Computed values

Cd4Hg2Se5Te in #156, neutral Hg vacancy (V_Hg) (site 1 of 2), 48-atom cell, chemical potentials of the pure elements | r2SCAN (remark: doubtful) | defect formation energy 2.15 eV